gaseous ZrCpMe2⁻ (singlet, anion of: (cyclopentadienyl)dimethylzirconium) was studied in PBE0-D3(BJ)//ωB97X-D3(BJ) (remark: a ground state's spin is unsure), where its electronic energy of the triplet relative to the singlet equals -0.14 eV.
The etch step (*Ge)(*GeH)2GeH + HF(g) → (*Ge)(*GeH)GeHF + *GeH2 (HF breaking the Ge-Ge chain bond) on Ge(110) with a single hydrogen atom chemisorbed on each first-layer germanium atom (simulation box with 1.36 nm² in-plane area) was studied in r²SCAN+rVV10, where its length of the new Ge-F bond in the product equals 1.78 Å and its length of the new Ge-H bond in the product equals 1.53 Å.
Within LAK, LaNi2In [Pmma] (r2SCAN structure, axes b < a < c) is found to have a mean Fermi velocity of 4.60 ×10⁵ m/s.
Within rev-vdW-DF2, Al(CH3CH(CH2)CH3)2(Cp)* → Al(CH3CH(CH2)CH3)2* + (Cp)* on the Al/Ir-terminated IrAl(110) surface (remark: this method missed its lab check) is found to have an activation barrier from the adsorbed reactant of 0.38 eV and an energy of the transition state relative to the gas-phase reactant of -2.90 eV.
A freestanding 0.54-nm-thick (100)-oriented thin film of Cu (copper) [Fm-3m] (3-atomic-layer-thick film) was studied in r2SCAN meta-GGA (remark: not checked against measurements), where its excess energy over the bulk crystal (0 K) equals 0.457 eV/atom and its excess energy per nominal surface area (0 K) equals 1.72 J/m².
Within r²SCAN+rVV10, the reaction Ga* + 3 F* + 2 CH4(g) → Ga vacancy + GaF(CH3)2(g) + 2 HF(g) at a top Ga atom (originally bonded to 3 F and 2 O) on fluorinated β-Ga2O3(010), with 11.6 F per nm² (1.37 nm² cell) (remark: this method missed its lab check on which materials etch; the surface is metastable, as it has a lower form) is found to have an overall reaction energy per atom removed of 6.60 eV.
the gas-phase ion-pair formation e⁻ + LuI3 → LuI2⁺ + I⁻ + e⁻ was studied in CCSD(T)//ωB97X-D3(BJ) (remark: not checked against measurements), where its thermochemical threshold energy at 0 K equals 7.55 eV.
gaseous GeCl2(NH3) (name: amminedichlorogermanium) was studied in ωB97X-D3(BJ), where its Hirshfeld charge on the Ge atom equals 0.23 e, its Hirshfeld charge on each Cl atom equals -0.27 e and its Hirshfeld charge on the ammine ligand equals 0.30 e.
Within r²SCAN+rVV10 with HSE06 band edges, Pt(W) in 2H-tungsten diselenide (remark: spin-orbit coupling matters here, and is left out; not converged with the cell's size; less sure for a partly filled d or f shell) is found to have a transition level above valence band (+1/0) of 0.26 eV and a transition level below conduction band (+1/0) of 1.24 eV.
Within LAK on r²SCAN geometries, an O atom (bonded to 1 In, 1 Ga and 1 Zn; 3.63 Å from the defect) at an O vacancy holding one H (charge +1; as H on metal; the missing O was bonded to 2 Ga and 1 Zn; nearest metals Ga at 1.9 Å, Zn at 2.7 Å, Ga at 3.1 Å, Zn at 3.2 Å and Ga at 3.3 Å) in amorphous InGaZnO4 of low density (5.24 g/cm³) (remark: such values missed their lab check; a learned potential made the glass) is found to have a quadrupole coupling C_Q of ¹⁷O of 5.79 MHz.
the reaction HCOOH* → COOH* + H* on Mo(110) precovered with 5.3 Cl per nm² (1.12 nm² cell) was studied in optB88-vdW//rev-vdW-DF2 (remark: not checked against measurements; the layer rearranges into a higher form than its reference, and a lower one may exist), where its reaction energy (each species adsorbed separately) equals -0.45 eV.
The band of the rock of CH3 bonded to Si (the highest in wavenumber of 3 such; 3 modes per cell) at the reacting site after the step Si-H* + SiMe3(NMe2) → Si-SiMe3* + HNMe2 on (2×1)-reconstructed Si0.5Ge0.5(100) surface with each dimer atom capped by a single H (computational cell 1.2 nm² in area) was studied in DFT (PBEsol) (remark: not checked against measurements; one random arrangement of the alloy; the product may have lower forms; rough, from few k-points), where its infrared intensity (per cell, summed over both in-plane directions) equals 240 km/mol.
Within RPBE//r²SCAN+rVV10, the etch step NF3(g) → 3 F (each on 1 Ti) + N (on 2 Si and 1 Ti) (NF3 breaking its N-F bond) on bare C54-TiSi2(001) (periodic surface cell, 1.57 nm² in area) (remark: not checked against measurements; the surface is metastable, as it has a lower form) is found to have an adsorption energy before reaction (negative if bound) of 0.08 eV.
Within transition-state theory on RPBE//r²SCAN+rVV10, the reaction PH3(g) → PH2* + H* (dissociative adsorption) at the two atoms of one dimer (bare Si and bare Si) on adsorbate-free Si(001)-(2×1) with one As atom immediately below the reaction site (slab model with a 2.36 nm² lateral cell) (remark: r2SCAN+rVV10 missed its lab check on barriers) is found to have a log10 of the rate of crossing the barrier in s⁻¹ (from the gas at 1 Torr, per free site, 400 °C) of 1.3, a log10 of the rate of crossing the barrier in s⁻¹ (from the gas at 1 Torr, per free site, 600 °C) of 1.5, a log10 of the rate of crossing the barrier in s⁻¹ (from the gas at 1 Torr, per free site, 800 °C) of 1.7, a log10 of the rate of crossing the barrier in s⁻¹ (from the gas at 1 Torr, per free site, 1000 °C) of 1.9, a log10 of the rate constant of crossing the barrier in s⁻¹ (from the adsorbed state, 400 °C) of 7.7 and a log10 of the rate constant of crossing the barrier in s⁻¹ (from the adsorbed state, 600 °C) of 8.8.
Within CCSD(T)//PBE0-D3(BJ), the gas-phase reaction Zr(NMe2)3(OtBu) → Zr(NMe2)3(OH) + Me2C=CH2 (remark: not checked against measurements) is found to have a reaction enthalpy at 298 K of 75.6 kJ/mol.
Within r²SCAN+rVV10//rev-vdW-DF2, the dissociation step *CCHC → *CHC + *C on the (211) facet of Ir (remark: the same calculation in rev-vdW-DF2 missed its lab check) is found to have an activation barrier from the adsorbed reactant of 1.31 eV.
Within r²SCAN+rVV10, a free-standing (101) film of 2 cation layers cut from rutile (P42/mnm) TiO2 (bare) (remark: not checked against measurements) is found to have a mean bond length of O bound to 2 cations (at the surface) of 1.82 Å, a mean Bader charge of O bound to 2 cations (at the surface) of -1.08 e, a mean bond length of O bound to 3 cations (at the surface) of 2.00 Å and a mean Bader charge of O bound to 3 cations (at the surface) of -1.20 e.
Ta at the Ru(0001)/TiN(111) coincidence interface with N-terminated TiN (solute coverage 1 atom per 1.01 nm², 16:13 coincidence cell, 13.9° rotation, TiN strained 0.3% and 0.3%) was studied in DFT (PBEsol) (remark: the same calculation in r2SCAN missed its lab check; an idealized interface, with no sites tried inside the TiN), where its Rice-Wang change in the work of separation per solute atom (negative if embrittling) (solute on the Ru fracture surface) equals 1.54 eV.
An O atom (in CO; bonded to C; one of 2 alike) of the adsorbed product of the step Co(C5H5)(CO)* → Co(C5H5)* + CO* (earlier: CoCp(CO)2 dissociates at its bond to CO) on pristine ruthenium (0001) substrate (areal coverage of 0.99 per square nanometer) was studied in r²SCAN ΔSCF on r²SCAN+rVV10 geometries (remark: its lab check passed, but had no case like this; not fully relaxed in its magnetic state; may be in another magnetic state; the product may have lower forms), where its core-level O 1s binding energy (from the Fermi level, calibrated to one measured line) equals 531.76 eV.
The B(Si)-V(Si) associate in Si (silicon) (charge +1, C3v symmetry, local vibrational mode: the only one, 2-fold degenerate) was studied in RPBE at r²SCAN's lattice, where its harmonic wavenumber (64-site cell, one k-point) equals 690 cm-1.
Within RPBE//rev-vdW-DF2, the reaction RhO(MeCp)* → RhO* + (MeCp)* on Rh(111) (remark: close to its periodic image, so may depend on the cell's size; DFT didn't follow the whole path) is found to have an activation barrier from the adsorbed reactant of 1.42 eV.
Within rev-vdW-DF2, the surface reaction MoI4(ads) + SiI3(ads) → MoI3(ads) + SiI4(ads) on Si-terminated Mo3Si(110) (remark: this method missed its lab check; close to its periodic image, so may depend on the cell's size) is found to have an activation barrier from the separately adsorbed reactants of 0.91 eV.
Within CCSD(T)//PBE0-D3(BJ), the gas-phase reaction InMe2(CH2Ph) → InMe2 + CH2Ph (remark: not checked against measurements) is found to have a bond dissociation enthalpy at 298 K of 221.8 kJ/mol.
The reaction SiH2* → SiH* + H* (decomposition of an adsorbed fragment; the group's H moves to a surface Si atom that is two bonds from its site) bridging the two atoms of one dimer (Si and Si) on otherwise clean Si(001)-2×1, with one P atom just under the site (2.36 nm² cell) was studied in transition-state theory on rev-vdW-DF2//r²SCAN+rVV10 (remark: r2SCAN+rVV10 missed its lab check on barriers), where its log10 of the rate constant of crossing the barrier in s⁻¹ (400 °C) equals 8.8, its log10 of the rate constant of crossing the barrier in s⁻¹ (600 °C) equals 9.8, its log10 of the rate constant of crossing the barrier in s⁻¹ (800 °C) equals 10.4 and its log10 of the rate constant of crossing the barrier in s⁻¹ (1000 °C) equals 10.8.